Simulation summary

Within r2SCAN+rVV10, the band of the Si-O stretch of OH bonded to Si (mixed with the bend of OH bonded to Si; motion of the slab's own bonds; the higher in wavenumber of 2 such; one mode per cell) at the reacting site before the step O-SiMe3* + ZrCp(NMe2)3 → O-Zr(C5H5)(NMe2)2* + SiMe3(NMe2) (earlier: SiMe3(NMe2) binds at O-H and loses NMe2 as HNMe2) on hydroxylated (101) face of α-cristobalite SiO$_{2}$ with 4.9 OH nm⁻² present as single silanols (1.6 nm² surface cell) (remark: such values missed their lab check in r2SCAN+rVV10) is found to have a harmonic wavenumber of 952 cm-1.